DFT results

NbTi<sub>2</sub>B<sub>4</sub> [Imm2, No. 44] / a learned potential, quasi-harmonic to first order, on a structure that the potential relaxed and DFT didn't / linear thermal expansion coefficient α<sub>c</sub> at room temperature calculated with a machine learning interatomic potential 4.7 10⁻⁶/K
vertical CaI<sub>2</sub>/ZrNBr heterostructure of monolayers / r²SCAN+rVV10 with HSE06 band edges (remark: this method failed a lab check: barrier for holes) / valence band lineup (bottom layer measured from the top layer) 0.0749 eV
Na0.5Ag0.5TaO3/KTaO3 on K0.5Ag0.5TaO3(001) / a dielectric-dependent hybrid+SOC / valence band lineup (first layer measured from the second layer) 0.508 eV / computed band gap of the first layer 3.62 eV / computed band gap of the second layer 3.81 eV
vertical ScOBr/PdS<sub>2</sub> heterostructure of monolayers / r²SCAN+rVV10 with HSE06 band edges / conduction band lineup (top layer measured from the bottom layer) 0.729 eV
perovskite YScO<sub>3</sub>(100) grown on cubic LaAlO<sub>3</sub>(110) / r²SCAN+rVV10 with HSE06 band edges / valence band lineup (film measured from the substrate) -0.299 eV / conduction band lineup (film measured from the substrate) 1.13 eV
amorphous Mg0.9Zr0.1O1.1 on 4H-SiC / dielectric-dependent PBE0 (remark: a learned potential made the glass) / computed insulator band gap 5.74 eV
bcc Nb(110) grown on cubic InSb(110) / r²SCAN+rVV10 / minimum interfacial distance 2.81 angstrom / interface dipole potential step ΔV 0.695 eV
cubic Ca<sub>3</sub>BiN(100) grown on rhombohedral AlF<sub>3</sub>(01-12), coincidence cell 3 / r²SCAN+rVV10 with HSE06 band edges / valence band lineup (film measured from the substrate) 8.71 eV / conduction band lineup (film measured from the substrate) -1.32 eV
Cd/AlGaAs<sub>2</sub>(001) interface / r²SCAN with HSE06 band edges (remark: this method failed a lab check: a barrier's change between two contacts on one III–V crystal; this method failed a lab check: a barrier's change between two nitrides or other such compounds on Si or Ge) / n-type Schottky barrier 1.35 eV / p-type Schottky barrier 0.390 eV
cubic SrMg(111) grown on hexagonal V<sub>2</sub>AlC(0001) / r²SCAN+rVV10 / work of separation (WoS) 2.60 J m⁻² / minimum interfacial distance 2.81 angstrom / work function of the film minus that of the substrate -1.88 eV
Im-3m Nb(100) on R-3m Ba3Nb2O8(01-12) / r²SCAN+rVV10 with HSE06 band edges (remark: this method failed a lab check: a barrier's change between two metals on one substrate) / n-type Schottky barrier 1.67 eV / p-type Schottky barrier 4.52 eV
hexagonal Ni<sub>3</sub>N(0001) grown on fcc Cu(111), coincidence cell 2 / r²SCAN+rVV10 / work of separation (WoS) 3.91 J m⁻² / minimum interfacial distance 2.30 angstrom / work function of the film minus that of the substrate 0.385 eV
ferroelectric orthorhombic ZrO<sub>2</sub>(110) grown on SiC(110) (F-43m) / r²SCAN+rVV10 with HSE06 band edges / valence band lineup (film measured from the substrate) -2.21 eV / conduction band lineup (film measured from the substrate) 1.07 eV; vs measured: the interface of SiC with ZrO2: conduction band offset = 1.6 eV (ZrO2's edge is the higher, film, SiC is 4H polytype)
orthorhombic NaAlF<sub>4</sub>(010) grown on orthorhombic Rb<sub>2</sub>PtS<sub>2</sub>(001) / r²SCAN+rVV10 with HSE06 band edges / valence band lineup (film measured from the substrate) -6.70 eV / conduction band lineup (film measured from the substrate) 0.183 eV
Ta<sub>3</sub>Ag/amorphous ZrO<sub>2</sub> / DFT-r2SCAN (remark: a learned potential made the glass; this method failed a lab check: effective work function on HfO₂) / effective metal work function 3.90 eV
amorphous SiO<sub>2</sub>/HfO<sub>2</sub> stack with an oxide layer whose cations are 75% germanium and 25% zirconium / DFT-r2SCAN (remark: a learned potential made the glass) / added stack thickness Δt 2.74 angstrom / formation energy E<sub>f</sub> per cation (crystalline oxide reference) 0.400 eV
Fm-3m Al(111) on P-1 Mg2V2O7(001), fit 2 / r²SCAN+rVV10 / minimum interfacial distance 1.86 angstrom / interface dipole potential step ΔV -0.285 eV
hexagonal YGa<sub>2</sub>(11-20) grown on trigonal Ge<sub>2</sub>As<sub>2</sub>Te<sub>5</sub>(0001) / r²SCAN+rVV10 / minimum interfacial distance 2.65 angstrom / interface dipole potential step ΔV 0.197 eV
monoclinic CuAl(001)/tetragonal Ba<sub>2</sub>PbO<sub>4</sub>(001) Schottky contact / r²SCAN+rVV10 with HSE06 band edges (remark: this method failed a lab check: a barrier's change between two metals on one substrate) / n-type Schottky barrier -0.157 eV / p-type Schottky barrier 2.57 eV
cubic GaAs(110) grown on cubic Si(100), coincidence cell 4 / r²SCAN+rVV10 with HSE06 band edges / valence band lineup (film measured from the substrate) -0.136 eV / conduction band lineup (film measured from the substrate) 0.0543 eV; vs measured: the interface of Si with GaAs: valence band offset = 0.05 eV (Si's edge is the higher, photoemission), conduction band offset = 0.19 eV (in size, (110) face, amorphous Si on GaAs(110), photoemission)
cubic Cu<sub>3</sub>TaS<sub>4</sub>(110) grown on cuprite Cu<sub>2</sub>O(110) / r²SCAN+rVV10 with HSE06 band edges / valence band lineup (film measured from the substrate) -1.02 eV / conduction band lineup (film measured from the substrate) -0.126 eV
L12 CuAu<sub>3</sub>(100) grown on chalcopyrite CuBS<sub>2</sub>(110) / r²SCAN+rVV10 (remark: this method failed a lab check: work of separation) / work of separation (WoS) 1.15 J m⁻²
P63/mmc La(0001) on R-3 ScCl3(0001) / r²SCAN+rVV10 (remark: this method failed a lab check: work of separation) / work of separation (WoS) 0.829 J m⁻²
CrB-type TaB(010) grown on orthorhombic Ti<sub>3</sub>B<sub>4</sub>(001) / r²SCAN+rVV10 / work of separation (WoS) 7.07 J m⁻² / minimum interfacial distance 2.52 angstrom / work function of the film minus that of the substrate 0.744 eV